Simulation summary

We ran MACE-MPA-0 (machine-learned potential) on C15 LaIr₂ and found that its formation energy from the elements is -0.72 eV atom⁻¹. When Fe₈S₄TeSe₃ (#107) is calculated with r2SCAN+D3(BJ), the formation energy from the elements is -0.19 eV atom⁻¹.